First-principles data

Within HSE06, YFeGe2O7 (C2/m, No. 12) is found to have a calculated Eg^dir of 4.20 eV.